Computed values

At the RPBE at r2SCAN's lattice level, a native O interstitial (O_i) in cubic yttrium sesquioxide (q = +2, point group C1) shows an average O–O bond length over 2 bonds to the defect O of 1.487 Å.